Calculated properties

## witherite (barium carbonate), S atom occupying an O lattice site, site 4c at 0.09 0.25 0.6, in the growth that favours it most
r2SCAN with HSE06 band edges results
remark: further charges may be stable
defect formation energy at the valence band maximum (q = +1): -0.41 eV
defect formation energy at the valence band maximum (q = 0): 0.85 eV

## hafnium titanate (HfTiO4) in P2/c, antisite Ti on the Hf sublattice, in the growth that favours it most
r2SCAN with HSE06 band edges results
defect formation energy at the valence band maximum (q = 0): 0.85 eV
defect formation energy at the valence band maximum (q = -1): 4.48 eV

## Ba2HfO6Ti in P4mm, antisite Hf on the Ti sublattice, in the growth that favours it most
r2SCAN with HSE06 band edges results
defect formation energy at the valence band maximum (q = 0): 0.23 eV

## lead zirconate titanate 50/50 (Pb2ZrTiO6) in R3m, Ta atom occupying a Pb lattice site, site 3a at 0 0 0, in the growth that favours it most
r2SCAN with HSE06 band edges results
remark: further charges may be stable
defect formation energy at the valence band maximum (q = +2): -0.23 eV

## BaMg3(CO3)4 in R32, Ba on Mg's site, in the growth that favours it most
r2SCAN with HSE06 band edges results
remark: further charges may be stable
defect formation energy at the valence band maximum (q = +1): 0.70 eV
defect formation energy at the valence band maximum (q = 0): 2.03 eV

## OPYZn in R-3m, N atom occupying an O lattice site, in the growth that favours it most
r2SCAN with HSE06 band edges results
defect formation energy at the valence band maximum (q = 0): 0.92 eV
defect formation energy at the valence band maximum (q = -1): 0.94 eV

## Ca2LaNbO6 in Pc, vacancy on the La sublattice, in the growth that favours it most
r2SCAN with HSE06 band edges results
defect formation energy at the valence band maximum (q = +3): 1.47 eV

## O8P2W in C2/m, Ta atom occupying a W lattice site, in the growth that favours it most
r2SCAN+rVV10 with HSE06 band edges results
defect formation energy at the valence band maximum (q = 0): 2.21 eV
defect formation energy at the valence band maximum (q = -1): 3.44 eV

## Ba3In2O6 in I4/mmm, La atom occupying a Ba lattice site, site 2a at 0 0 0, in the growth that favours it most
r2SCAN with HSE06 band edges results
remark: further charges may be stable; Its formation energy is below zero at every Fermi level, so either the crystal takes up this defect in bulk, or a competing phase that would limit it isn't listed
defect formation energy at the valence band maximum (q = +1): -2.29 eV
defect formation energy at the valence band maximum (q = 0): -0.21 eV

## ZnZrNb2O8 in P2, Nb on Zr's site, in the growth that favours it most
r2SCAN with HSE06 band edges results
defect formation energy at the valence band maximum (q = +1): -3.67 eV
defect formation energy at the valence band maximum (q = 0): 0.28 eV
defect formation energy at the valence band maximum (q = -1): 4.51 eV

## Bi2CaO4 in C2/m, interstitial O, in the growth that favours it most
r2SCAN with HSE06 band edges results
defect formation energy at the valence band maximum (q = +2): 0.10 eV

## cadmium carbodiimide (CdCN2) in R-3m, interstitial Cd, in equilibrium with the phases into which the crystal would decompose
r2SCAN with HSE06 band edges results
remark: further charges may be stable
defect formation energy at the valence band maximum (q = +2): 0.81 eV

## AgK2O9Sb3 in Pn-3, Ho atom occupying an Ag lattice site, in the growth that favours it most
r2SCAN with HSE06 band edges results
remark: further charges may be stable
defect formation energy at the valence band maximum (q = +1): 1.23 eV

## BeCN2 in I-42d, Sc on Be's site, in equilibrium with the phases into which the crystal would decompose
r2SCAN with HSE06 band edges results
defect formation energy at the valence band maximum (q = +1): -0.73 eV

## AlIn3Sb4 in P-43m, Mn atom occupying an In lattice site, in the growth that favours it most
r2SCAN+rVV10 with HSE06 band edges results
remark: further charges may be stable
defect formation energy at the valence band maximum (q = -1): 1.16 eV

## IGZO (ZnInGaO4) in R3m, Ir atom occupying a Zn lattice site, in the growth that favours it most
r2SCAN with HSE06 band edges results
remark: further charges may be stable
defect formation energy at the valence band maximum (q = +3): -3.24 eV
defect formation energy at the valence band maximum (q = +2): -1.73 eV
defect formation energy at the valence band maximum (q = +1): 0.35 eV